Computed values

| Formula | Symmetry | Method | Mean distance between the strontium site and the 17 closest atoms [angstrom] |
|---|---|---|---|
| Sr2Pt6Si | C2/m | PBEsol | 3.282 |